Computed values

According to HSE06, C12H24CdN10O10 (P-1) has a theoretical least direct gap of 4.52 eV and a theoretical band gap with spin-orbit coupling of 4.52 eV. At the r2SCAN level, BiNaO6Y2 (R3, No. 146) shows a theoretical least direct gap of 2.59 eV and a theoretical band gap with spin-orbit coupling of 2.44 eV. At the HSE06 level, Sr3Fe2TeO9 (P-3m1) shows a theoretical least direct gap of 4.11 eV and a theoretical band gap with spin-orbit coupling of 4.03 eV. At the r2SCAN+rVV10 level, AlSb9Sr11 (Iba2, No. 45) shows a theoretical least direct gap of 1.42 eV and a theoretical band gap with spin-orbit coupling of 1.19 eV. At the r2SCAN+U level, CuFeO8P2 (P21/m, No. 11) shows a theoretical least direct gap of 0.29 eV. At the r2SCAN+U+rVV10 level, Fe(O2)F2 (P-1) shows a theoretical least direct gap of 2.00 eV. At the HSE06 level, AuCa2Na3O6 (C2/m, No. 12) shows a theoretical least direct gap of 3.33 eV, a theoretical band gap with spin-orbit coupling of 3.32 eV and a theoretical least direct gap with spin-orbit coupling of 3.36 eV. At the HSE06 level, CuNiSbSe3 (P212121, No. 19) shows a theoretical least direct gap of 1.16 eV, a theoretical band gap with spin-orbit coupling of 1.08 eV and a theoretical least direct gap with spin-orbit coupling of 1.11 eV. At the HSE06 level, EuO6ReSr2 (P21/c, No. 14) shows a theoretical least direct gap of 0.63 eV. At the HSE06 level, ZnMn2GaO6 (P1) shows a theoretical least direct gap of 1.64 eV. According to r2SCAN, KO3RbTi (P21/m, No. 11) has a theoretical least direct gap of 4.06 eV. According to HSE06, Cm2WN4 (Fddd) has a theoretical least direct gap of 2.04 eV and a theoretical band gap with spin-orbit coupling of 1.82 eV.